Simulation summary

| formula | case | method | remark | change in ionisation energy from the bare film (from the bulk band edge, mean of both faces) [eV] |
|---|---|---|---|---|
| a free-standing (112) film of 8 cation layers cut from tetragonal (P42/nmc) HfO2 | indexed on a 3.6 × 3.6 × 5.2 Å cell, with 1 NH3 taken up on each face per 36 Å² cell | one-shot HSE06 on r2SCAN+rVV10 orbitals and geometries | not checked against measurements; it may have no barrier to the lower form; sensitive to the arrangement of H; only metastable | 1.17 |
| a free-standing (101) film of 5 cation layers cut from tetragonal (P42/nmc) Hf0.5Zr0.5O2 | indexed on a 3.6 × 3.6 × 5.2 Å cell, Hf and Zr in alternate planes, with 2 H2O taken up on each face per 45 Å² cell | one-shot HSE06 on r2SCAN+rVV10 orbitals and geometries | not checked against measurements; it may have no barrier to the lower form; sensitive to the arrangement of H; only metastable | -0.56 |
| freestanding (112)-oriented tetragonal ZrO2 (P42/nmc) thin film with a thickness of 8 cation layers | indexed on a 3.6 × 3.6 × 5.2 Å cell, with 1 NH3 taken up on each face per 37 Å² cell | one-shot HSE06 on r2SCAN+rVV10 orbitals and geometries | not checked against measurements; it may have no barrier to the lower form; sensitive to the arrangement of H; only metastable | 1.08 |